Task: estimate the r²SCAN result for NASICON-type NaZr2(PO4)3.
Answer: largest phonon frequency in the Brillouin zone 1239 1/cm, highest long-wavelength LO phonon frequency ωLO 1239 1/cm, first moment of the normalized phonon density of states 475 1/cm, Debye temperature from the mean phonon frequency 911 K, maximum phonon gap 340 1/cm and phonon zero-point energy EZP 88.3 meV per atom

Q: What does r²SCAN give for Li4Ba3As4 (Immm)?
A: The largest phonon frequency in the Brillouin zone is 393 1/cm, the first moment of the normalized phonon density of states is 170 1/cm, the Debye temperature from the mean phonon frequency is 326 K, the maximum phonon gap is 59 1/cm, the phonon zero-point energy EZP is 31.6 meV per atom and the specific heat at constant volume at 298 K is 0.346 J g⁻¹ K⁻¹.

Task: estimate the r²SCAN+rVV10 result for K2SnAs2S6 (P-3).
Answer: largest phonon frequency in the Brillouin zone 405 1/cm, highest long-wavelength LO phonon frequency ωLO 405 1/cm, first moment of the normalized phonon density of states 186 1/cm, Debye temperature from the mean phonon frequency 357 K, maximum phonon gap 59 1/cm and phonon zero-point energy EZP 34.6 meV per atom

Task: estimate the r²SCAN+rVV10 result for Cu2HgSiTe3Se (Cm) (remark: may be too low, without LO-TO splitting).
Answer: largest phonon frequency in the Brillouin zone 386 1/cm

Q: What does r²SCAN give for Ta5Ni4P4 (I4/m)?
A: The largest phonon frequency in the Brillouin zone is 448 1/cm, the first moment of the normalized phonon density of states is 230 1/cm, the Debye temperature from the mean phonon frequency is 441 K, the maximum phonon gap is 114 1/cm, the phonon zero-point energy EZP is 42.7 meV per atom and the specific heat at constant volume at 298 K is 0.228 J g⁻¹ K⁻¹.

Q: What does r²SCAN+U give for Co2P2O7 (P21/c)?
A: The largest phonon frequency in the Brillouin zone is 1224 1/cm, the highest long-wavelength LO phonon frequency ωLO is 1224 1/cm, the first moment of the normalized phonon density of states is 485 1/cm, the Debye temperature from the mean phonon frequency is 930 K, the maximum phonon gap is 207 1/cm and the phonon zero-point energy EZP is 90.1 meV per atom.

Task: estimate the r²SCAN result for Er2O2(CN2) (P-3m1).
Answer: largest phonon frequency in the Brillouin zone 2236 1/cm, highest long-wavelength LO phonon frequency ωLO 2236 1/cm, first moment of the normalized phonon density of states 458 1/cm, Debye temperature from the mean phonon frequency 878 K, maximum phonon gap 718 1/cm and phonon zero-point energy EZP 85.1 meV per atom

Task: estimate the r²SCAN result for LiRhS4 (P21/c) (remark: may be too low, without LO-TO splitting).
Answer: largest phonon frequency in the Brillouin zone 496 1/cm

Task: estimate the r²SCAN result for MgB2O4 (C2/c).
Answer: largest phonon frequency in the Brillouin zone 1284 1/cm, highest long-wavelength LO phonon frequency ωLO 1284 1/cm, first moment of the normalized phonon density of states 625 1/cm, Debye temperature from the mean phonon frequency 1199 K, maximum phonon gap 0 1/cm and phonon zero-point energy EZP 116.3 meV per atom

Q: What does r²SCAN give for Ag4GeP10 (R3m)?
A: The largest phonon frequency in the Brillouin zone is 499 1/cm, the first moment of the normalized phonon density of states is 240 1/cm, the Debye temperature from the mean phonon frequency is 461 K, the maximum phonon gap is 43 1/cm, the phonon zero-point energy EZP is 44.7 meV per atom and the specific heat at constant volume at 298 K is 0.400 J g⁻¹ K⁻¹.

Task: estimate the r²SCAN result for ordered W0.75Mo0.25 (Immm).
Answer: largest phonon frequency in the Brillouin zone 268 1/cm, first moment of the normalized phonon density of states 173 1/cm, Debye temperature from the mean phonon frequency 333 K, maximum phonon gap 0 1/cm, phonon zero-point energy EZP 32.3 meV per atom and specific heat at constant volume at 298 K 0.145 J g⁻¹ K⁻¹

Task: estimate the r²SCAN result for valentinite (Sb2O3).
Answer: largest phonon frequency in the Brillouin zone 715 1/cm, first moment of the normalized phonon density of states 309 1/cm, Debye temperature from the mean phonon frequency 593 K, maximum phonon gap 0 1/cm, phonon zero-point energy EZP 57.5 meV per atom and specific heat at constant volume at 298 K 0.342 J g⁻¹ K⁻¹

Task: estimate the r²SCAN result for RbIn(SeO4)2 (R-3).
Answer: largest phonon frequency in the Brillouin zone 968 1/cm, first moment of the normalized phonon density of states 371 1/cm, Debye temperature from the mean phonon frequency 712 K, maximum phonon gap 327 1/cm, phonon zero-point energy EZP 69.1 meV per atom and specific heat at constant volume at 298 K 0.458 J g⁻¹ K⁻¹

Task: estimate the r²SCAN+rVV10 result for BaGeSe2 (Pmc21).
Answer: largest phonon frequency in the Brillouin zone 271 1/cm, highest long-wavelength LO phonon frequency ωLO 271 1/cm, first moment of the normalized phonon density of states 119 1/cm, Debye temperature from the mean phonon frequency 228 K, maximum phonon gap 55 1/cm and phonon zero-point energy EZP 22.1 meV per atom

Task: estimate the r²SCAN+U result for AlCrSbO6 (P42nm).
Answer: largest phonon frequency in the Brillouin zone 815 1/cm, first moment of the normalized phonon density of states 439 1/cm, Debye temperature from the mean phonon frequency 841 K, maximum phonon gap 0 1/cm, phonon zero-point energy EZP 81.6 meV per atom and specific heat at constant volume at 298 K 0.522 J g⁻¹ K⁻¹

Q: What does r²SCAN+U give for MgNiO2 (I41/amd)?
A: The largest phonon frequency in the Brillouin zone is 646 1/cm, the highest long-wavelength LO phonon frequency ωLO is 646 1/cm, the first moment of the normalized phonon density of states is 364 1/cm, the Debye temperature from the mean phonon frequency is 699 K, the maximum phonon gap is 0 1/cm and the phonon zero-point energy EZP is 67.7 meV per atom.

Q: What does r²SCAN give for YMoN3 (P21/m)?
A: The largest phonon frequency in the Brillouin zone is 1000 1/cm, the highest long-wavelength LO phonon frequency ωLO is 998 1/cm, the first moment of the normalized phonon density of states is 394 1/cm, the Debye temperature from the mean phonon frequency is 756 K, the maximum phonon gap is 22 1/cm and the phonon zero-point energy EZP is 73.3 meV per atom.

Task: estimate the r²SCAN result for Ca3B2N4 (Pnnm).
Answer: largest phonon frequency in the Brillouin zone 1827 1/cm, highest long-wavelength LO phonon frequency ωLO 1823 1/cm, first moment of the normalized phonon density of states 462 1/cm, Debye temperature from the mean phonon frequency 887 K, maximum phonon gap 612 1/cm and phonon zero-point energy EZP 86.0 meV per atom

Task: estimate the r²SCAN+rVV10 result for HgCdSe2 (P3m1) (remark: may be too low, without LO-TO splitting).
Answer: largest phonon frequency in the Brillouin zone 196 1/cm

Task: estimate the r²SCAN result for VNiSi (Pnma) (remark: may be too low, without LO-TO splitting).
Answer: largest phonon frequency in the Brillouin zone 435 1/cm

Task: estimate the r²SCAN+rVV10 result for Mg4MnTe5 (I-4).
Answer: largest phonon frequency in the Brillouin zone 283 1/cm, highest long-wavelength LO phonon frequency ωLO 282 1/cm, first moment of the normalized phonon density of states 153 1/cm, Debye temperature from the mean phonon frequency 294 K, maximum phonon gap 61 1/cm and phonon zero-point energy EZP 28.5 meV per atom

Task: estimate the r²SCAN result for TiSn3O8 (Immm).
Answer: largest phonon frequency in the Brillouin zone 787 1/cm, highest long-wavelength LO phonon frequency ωLO 774 1/cm, first moment of the normalized phonon density of states 384 1/cm, Debye temperature from the mean phonon frequency 736 K, maximum phonon gap 0 1/cm and phonon zero-point energy EZP 71.4 meV per atom

Task: estimate the r²SCAN result for Mg3Ta2Al18 (Fd-3m).
Answer: largest phonon frequency in the Brillouin zone 427 1/cm, first moment of the normalized phonon density of states 223 1/cm, Debye temperature from the mean phonon frequency 427 K, maximum phonon gap 27 1/cm, phonon zero-point energy EZP 41.4 meV per atom and specific heat at constant volume at 298 K 0.561 J g⁻¹ K⁻¹

Task: estimate the r²SCAN+U result for Zn2MnO4 (P4322).
Answer: largest phonon frequency in the Brillouin zone 694 1/cm, first moment of the normalized phonon density of states 366 1/cm, Debye temperature from the mean phonon frequency 702 K, maximum phonon gap 0 1/cm, phonon zero-point energy EZP 68.0 meV per atom and specific heat at constant volume at 298 K 0.530 J g⁻¹ K⁻¹